Computed values

1. third transition state in the aqueous cleavage of the Ge-Ge bond of Ge(GeH3)2F-GeH3 (a cluster model of germanium) by HF2⁻, 3 further explicit waters, etchant at 1 mol/L, associative path; at this point: H transfer: ωB97M-V/SMD//B3LYP-D4 IAO charge on the central Ge atom 1.01 e, IAO atomic charge on the departing Ge atom -0.23 e